We ran GGA-PBEsol on a (001) slab of tetragonal NbGa [I4_1/amd] (4.9 Å film) and found that its surface energy is 1.83 J m⁻².
When the (11-20) surface of Y4SnC2Bi [P-6m2] (3.6 Å film) is calculated with HSE (remark: doubtful), the conduction band minimum below the vacuum level is 2.15 eV.
When an isolated sheet of monoclinic Nb4GeSe8 [C2/m] (1 layer) is calculated with r2SCAN+rVV10, the energy of cleavage is 0.44 J m⁻².
We ran r2SCAN+SOC on a (101) slab of tetragonal Hf2Cu2Ga [P4/mbm] (13.2 Å film) and found that its computed band gap is 0.00 eV.
We ran r2SCAN+SOC on a substitutional Sc impurity at the Hf site (site 4 of 4) in monoclinic ordered Hf0.875Ti0.125C [C2/m] (14.3% Sc) and found that its density of states within about 0.4 eV of the Fermi energy is 0.193 states/eV per atom.
When a (001) slab of monoclinic Ta10Nb [C2/m] (21.3 Å film) is calculated with SG4, the density of states within about 0.2 eV of the Fermi energy is 1.248 states/eV per atom.
We ran GGA-PBEsol on a (10-10) film of ZrAuIn (about 12 Å thick (on the ordered crystal's own axes), with Cu for the outermost Au) and found that its average nearest-neighbor distance is 2.724 Å, its distance between the outermost atomic planes is 10.59 Å and its substituent–host NN distance in the slab is 2.606 Å.
We ran GGA-PBEsol on triclinic ordered Ca5N2Se1.5S0.5 [P1] and found that its G_VRH is 30.19 GPa, its Young's modulus E in the Hill approximation is 77.56 GPa, its highest Γ-point phonon frequency of the simulation cell is 430.2 cm-1, its enthalpy of mixing ΔH_mix from the C2/m end members Ca5N2Se2 and Ca5N2S2 is 1.174 meV atom⁻¹, its Poisson's ratio (Voigt–Reuss–Hill average) is 0.284 and its longitudinal sound speed in the polycrystalline material is 5.599 km/s.
When orthorhombic VPt5Ni6 [Immm] is calculated with HSE03, the density of states within about 0.4 eV of the Fermi energy is 0.834 states/eV per atom.
When a neutral Te-on-W antisite (site 1 of 2) in W2TiMoTe8 [Pmm2] (24-atom cell, from the pure elements) is calculated with HSE (remark: doubtful: it includes the strain energy of another functional's geometry), the E_form is 2.88 eV.
When the (101) surface of Cs2RuO2Cl4 [I4/mmm] (11.6 Å film) is calculated with GGA-PBEsol, the computed band gap is 1.36 eV.
We ran r²SCAN on a (010) slab of monoclinic TaV5C6 [C2/m] (4.4 Å film) and found that its vacuum work function is 4.43 eV.